{"formula": "bare Cu(111) versus amorphous SiO2 with 4.1 OH per nm²", "case": "initial uptake of HfCl4 after the inhibitor acetylacetone (enol) (100 Pa; a layer with a one-molecule gap in each cell wherever it stays), precursor at 10 Pa", "xc": "transition-state theory on r2SCAN+rVV10 (no better than guessing on published processes)", "remark": "this method missed its lab check on sticking probabilities; first steps on ideal surfaces, not a film's selectivity; one patch of a glass that a learned potential made; the slab has a lower form; this approach missed its lab check on selectivity; uptake on Cu(111) may be too high", "log10(R_Cu(111)/R_SiO₂) for uptake at 150 °C": 0.0, "log10(R_Cu(111)/R_SiO₂) for uptake at 250 °C": 0.0, "log10(R_Cu(111)/R_SiO₂) for uptake at 350 °C": 0.0}